hybrid DFT (HSE06) predicts that BCo2In2La in P4/mmm, No. 123 has a density of states within about 0.2 eV of the Fermi energy of 0.328 states/eV per atom, a spin polarization near E_F of -3.01 % and a largest local magnetic moment (spin contribution) of 1.661 Bohr magnetons.
DFT-PBEsol gives Hf2NSc in P63/mmc, No. 194 (-1.2% uniaxial strain along [11-20]) a density of states within about 0.2 eV of the Fermi energy of 1.044 states/eV per atom, a strain energy of 1.864 meV atom⁻¹ and a uniaxial stress (tension positive) of -2.754 GPa.
DFT (r2SCAN) predicts that Fe5Ge in P-3m1, No. 164 has a density of states within about 0.2 eV of the Fermi energy of 0.575 states/eV per atom, a spin polarization near E_F of -43.84 % and a largest local magnetic moment (spin contribution) of 2.808 Bohr magnetons.
HSE12 gives alpha-Bi (+1.6% biaxial strain in the (11-20) plane) a density of states within about 0.2 eV of the Fermi energy of 0.043 states/eV per atom.
DFT (r2SCAN) gives NbPdS2 in R-3m a density of states within about 0.2 eV of the Fermi energy of 0.310 states/eV per atom, an average Fermi velocity of 4.673 10⁵ m/s, a direction-averaged Drude plasma frequency of 3.191 eV, a free-carrier plasma energy in the ab plane of 3.669 eV, a directionally averaged resistivity–mean free path product of 26.01 10⁻¹⁶ Ω m² and an in-plane ρ_0 × λ (⊥ c) of 19.91 10⁻¹⁶ Ω m².
DFT (r2SCAN) predicts that PSnSr4 in P4/mmm, No. 123 has a density of states within about 0.2 eV of the Fermi energy of 0.410 states/eV per atom, a direction-averaged Drude plasma frequency of 2.226 eV, a free-carrier plasma energy in the ab plane of 2.028 eV, an intraband plasma energy for polarisation parallel to the c axis of 2.577 eV, a directionally averaged resistivity–mean free path product of 41.09 10⁻¹⁶ Ω m² and an in-plane ρ_0 × λ (⊥ c) of 47.03 10⁻¹⁶ Ω m².
hybrid DFT (HSE06) predicts that Ag5Au in Pmmm has a density of states within about 0.2 eV of the Fermi energy of 0.211 states/eV per atom.
DFT-PBEsol gives SnSi2 in Imm2 (on the lattice of GeSi2) a density of states within about 0.2 eV of the Fermi energy of 0.036 states/eV per atom.
DFT (LDA) gives VNbW2C2 in Pm (on the lattice of TaNbW2C2) a density of states within about 0.2 eV of the Fermi energy of 0.470 states/eV per atom.
DFT (r2SCAN) predicts that AgBaO2 in P4/mmm, No. 123 has a density of states within about 0.2 eV of the Fermi energy of 0.153 states/eV per atom, an average Fermi velocity of 8.559 10⁵ m/s, a direction-averaged Drude plasma frequency of 4.261 eV, a free-carrier plasma energy in the ab plane of 5.211 eV, an intraband plasma energy for polarisation parallel to the c axis of 0.405 eV and a directionally averaged resistivity–mean free path product of 23.98 10⁻¹⁶ Ω m².
hybrid DFT (HSE06) predicts that Ge3Y in Cmcm, No. 63 (+1% uniaxial strain along [010]) has a density of states within about 0.2 eV of the Fermi energy of 0.251 states/eV per atom, a strain energy of 0.763 meV atom⁻¹ and a uniaxial stress (tension positive) of 1.276 GPa.
DFT (r2SCAN) gives C15 NbCr2 in Fd-3m (+1.6% uniaxial strain along [001], other dimensions held) a density of states within about 0.2 eV of the Fermi energy of 1.004 states/eV per atom, a strain energy of 3.343 meV atom⁻¹ and a uniaxial stress (tension positive) of 4.868 GPa.
DFT-PBEsol predicts that Sn3Ge3Si2 in P3m1 has a density of states within about 0.2 eV of the Fermi energy of 0.095 states/eV per atom, a G_H of 34.69 GPa, a VRH Young's modulus of 87.19 GPa, a C11 of 107.1 GPa, a C12 of 39.78 GPa and a C13 of 28.48 GPa.
TASK gives MoP2 in C2/m, No. 12 a density of states within about 0.2 eV of the Fermi energy of 0.205 states/eV per atom.
DFT (r2SCAN) gives BaInAlGe2 in P3m1 a density of states within about 0.2 eV of the Fermi energy of 0.076 states/eV per atom.
DFT-PBEsol predicts that PtTa5 in Cmmm, No. 65 (on the lattice of V5Pt) has a density of states within about 0.2 eV of the Fermi energy of 0.493 states/eV per atom.
SCAN gives AlHf2Nb in P4/mmm, No. 123 a density of states within about 0.2 eV of the Fermi energy of 1.074 states/eV per atom and an average Fermi velocity of 3.082 10⁵ m/s.
BEEF-vdW predicts that Y2PtAl in Amm2 (on the lattice of La2PtAl) has a density of states within about 0.2 eV of the Fermi energy of 1.103 states/eV per atom and an average Fermi velocity of 2.729 10⁵ m/s.
hybrid DFT (HSE06) gives Nb2Pt in I4/mcm, No. 140 (+1.6% biaxial strain in the (001) plane, other dimensions held) a density of states within about 0.2 eV of the Fermi energy of 0.661 states/eV per atom, a strain energy of 14.90 meV atom⁻¹ and an average in-plane stress (tensile positive) of 8.226 GPa.
TM predicts that C4HfNb2V in I4/mmm, No. 139 has a density of states within about 0.2 eV of the Fermi energy of 0.392 states/eV per atom.
DFT (r2SCAN) predicts that YCuAl2 in Cmcm has a density of states within about 0.2 eV of the Fermi energy of 0.375 states/eV per atom.
DFT (r2SCAN) gives CuRuY in Imma, No. 74 (-1% biaxial strain in the (001) plane) a density of states within about 0.2 eV of the Fermi energy of 0.557 states/eV per atom, a strain energy of 2.039 meV atom⁻¹ and an average in-plane stress (tensile positive) of -2.031 GPa.
LDA (VWN) gives CuGeTi2 in P4/mmm, No. 123 (-1% biaxial strain in the (001) plane) a density of states within about 0.2 eV of the Fermi energy of 1.011 states/eV per atom and an average Fermi velocity of 2.655 10⁵ m/s.
DFT (r2SCAN) predicts that VPd7 in I4/mmm has a density of states within about 0.2 eV of the Fermi energy of 0.882 states/eV per atom.
DFT (r2SCAN) predicts that Ti2GaB6 in R-3m has a density of states within about 0.2 eV of the Fermi energy of 0.189 states/eV per atom.
MS0 gives Ba2IrNZn in P4/mmm, No. 123 a density of states within about 0.2 eV of the Fermi energy of 0.430 states/eV per atom.
DFT-PBEsol gives MgN4NiTh2 in Pmm2, No. 25 a density of states within about 0.2 eV of the Fermi energy of 0.254 states/eV per atom.
rSCAN predicts that Hf2NSn in R-3m, No. 166 has a density of states within about 0.2 eV of the Fermi energy of 0.494 states/eV per atom and an average Fermi velocity of 5.950 10⁵ m/s.
rev-vdW-DF2 gives AsZn2 in P4/nmm, No. 129 a density of states within about 0.2 eV of the Fermi energy of 0.324 states/eV per atom.
DFT (r2SCAN) gives ordered Mo0.5W0.5Ge2 in Cmmm, No. 65 (at 6 GPa) a density of states within about 0.2 eV of the Fermi energy of 0.163 states/eV per atom.
optB88-vdW gives ordered Mg3In0.5Al0.5 in P4/mmm, No. 123 (remark: doubtful: the k-mesh, or the interpolation on it, may be too coarse) a density of states within about 0.2 eV of the Fermi energy of 0.398 states/eV per atom.
hybrid DFT (HSE06) gives CMo2NRu2 in Imm2, No. 44 a density of states within about 0.2 eV of the Fermi energy of 0.505 states/eV per atom.